DFT results

SevenNet-l3i5 (machine-learned potential) predicts that a neutral W vacancy defect (Vac_{W}) (site 2 of 2) in orthorhombic tungsten molybdenum nitride (W₂MoN₃) (Amm2) (30-atom cell, from the pure elements) has a formation energy E_f of -1.10 eV. PBE+D3(BJ) gives a neutral Cs vacancy defect (Vac_{Cs}) in monoclinic CsH₂O₄P (P2₁/m) (32-atom cell, from the pure elements) (remark: doubtful: it includes the strain energy of another functional's geometry) a formation energy E_f of 5.70 eV. PBE+D3 gives a neutral Mg-on-Zn antisite defect (Mg_{Zn}) (site 3 of 3) in monoclinic ordered Mg₀.₄Zn₀.₆S (Cm) (30-atom cell, from the pure elements) (remark: doubtful: it includes the strain energy of another functional's geometry) a formation energy E_f of -1.28 eV. MACE-MPA-0+D3(BJ) (machine-learned potential) gives a neutral Se-on-Bi antisite defect (Se_{Bi}) (site 3 of 3) in nevskite (BiSe) (P3̄m1) (36-atom cell, Bi-rich) a formation energy E_f of 2.39 eV. PBE+D3(BJ) gives a neutral Ga vacancy defect (Vac_{Ga}) (site 1 of 3) in monoclinic ordered Ga₁.₅Al₀.₅O₃ (Cm) (30-atom cell, from the pure elements) (remark: doubtful: it includes the strain energy of another functional's geometry) a formation energy E_f of 9.21 eV. SevenNet-l3i5 (machine-learned potential) gives a neutral F interstitial (Fᵢ) in tetragonal ordered Cd₀.₅Zn₀.₅O (P4̄m2) (32-atom cell, from the pure elements) a formation energy E_f of -1.15 eV. PBE+D3 predicts that a neutral C vacancy defect (Vac_{C}) (site 6 of 8) in monoclinic ordered Sn₀.₁₂₅Si₀.₈₇₅C (Pm) (32-atom cell, from the pure elements) (remark: doubtful: it includes the strain energy of another functional's geometry) has a formation energy E_f of 4.05 eV. SevenNet-0 (machine-learned potential) predicts that a neutral Ti-on-Sr antisite in SrTiO2Se (P4mm) (30-atom cell, from the pure elements) has a formation energy E_f of 0.67 eV. DFT (PBEsol) gives a neutral Si vacancy (site 5 of 7) in Ge5Si7 (Cm) (36-atom cell, Si-rich) a formation energy E_f of 2.95 eV. DFT (PBEsol) gives a neutral Ga self-interstitial (Gaᵢ) in orthorhombic Sr-Ga-Al compound SrGa₂Al₂ (Imm2) (25-atom cell, from the pure elements) (remark: doubtful) a formation energy E_f of 2.12 eV. DFT (PBEsol) predicts that a neutral Se vacancy defect (Vac_{Se}) in rhombohedral GeSSeSn (R3m) (28-atom cell, from the pure elements) has a formation energy E_f of 2.15 eV. PET-OMat-S (machine-learned potential) predicts that a neutral Si-on-Ge antisite defect (Si_{Ge}) (next to 6 Co and 3 Ti) in trigonal Co₃Ge₂SiTi₃ (P3) (27-atom cell, from the pure elements) has a formation energy E_f of -0.65 eV. DFT (PBE) predicts that a neutral Te vacancy defect (Vac_{Te}) in monoclinic ordered GeS₀.₅Te₀.₅ (Cm) (36-atom cell, from the pure elements) has a formation energy E_f of 2.13 eV. DFT (PBE) predicts that a neutral Cu self-interstitial (Cuᵢ) in hexagonal CuGeLa₃Se₇ (P6₃) (24-atom cell, from the pure elements) has a formation energy E_f of 1.36 eV. MACE-MPA-0+D3(BJ) (machine-learned potential) gives a neutral C vacancy defect (Vac_{C}) (site 5 of 5) in rhombohedral ordered Sn₀.₂Si₀.₈C (R3m) (30-atom cell, from the pure elements) a formation energy E_f of -0.66 eV. DFT (LDA) gives a neutral O vacancy defect (Vac_{O}) (next to 2 Ga, 1 In and 1 Mg) in rhombohedral magnesium indium gallium oxide (Mg₂InGa₃O₈) (R3̄m) (28-atom cell, from the pure elements) (remark: doubtful: it includes the strain energy of another functional's geometry) a formation energy E_f of 5.35 eV.